First-principles data

Compound & Case & Functional & Remark & Result \\
\hline
H interstitial in a TiN(111)/monoclinic HfO2(001)/TiN(111) stack & embedded 2.8 Å in the electrode at interface 1, 6.3×10¹³ cm⁻² & r²SCAN & one site in one model; not checked against measurements & formation energy with EF at the electrode Fermi level, relative to H2 molecules 2.28 eV \\
N_i in a stack of amorphous Al2O3 between Mo(110) electrodes at 6.2 excess O per square nanometre & interface 1, 6.8 Å from the electrode's outermost plane, within the amorphous Al2O3, 8.9×10¹³ per cm² & LAK & one site in one model; includes a wider rearrangement of the stack; a lone defect's would differ; only one void was searched; not checked against measurements & formation energy with EF at the electrode Fermi level, relative to N2 molecules 2.07 eV \\
an O vacancy in a stack of amorphous Ta2O5 between TiN(001) electrodes with 5.2 more O per nm² & 6.8 Å from the electrode's outer plane at interface 2, in the amorphous Ta2O5, at a site bonded to 2 Ta, 8.6×10¹³ per cm² & r²SCAN & one site in one model; includes a wider rearrangement of the stack; a lone defect's would differ; not checked against measurements & formation energy with EF at the electrode Fermi level, relative to O2 molecules 3.37 eV; energy to scavenge this O into the electrode by exchange with an inner N, which moves towards or into the interface (ΔE < 0 favourable) 3.53 eV; ΔE(O at this site + existing V_N in electrode → O on the N site), negative if downhill -1.35 eV; interface segregation energy of O from this site, nearer interface (negative if favourable) 0.45 eV \\
a Ru vacancy in a stack of amorphous Al2O3 between Ru(0001) electrodes & 4.2 Å inside the electrode from interface 1, at a site bonded to 12 Ru, 10.5×10¹³ per cm² & r²SCAN & one site in one model; not checked against measurements & defect formation energy with EF at the electrode Fermi level, relative to bulk hcp Ru 2.74 eV \\
F_i in the amorphous HfO2 plus amorphous SiO2 stack between TiN(001) electrodes, with an excess O areal density of 1.7 nm⁻² & 11.1 Å from the electrode's outer plane at interface 1 (with the amorphous HfO2) and 1.1 Å from the boundary between the oxides, in the amorphous HfO2, 8.6×10¹³ per cm² & HSE06 & one site in one model; includes a wider rearrangement of the stack; only one void was searched; not checked against measurements & formation energy with EF at the electrode Fermi level, relative to F2 molecules -3.96 eV \\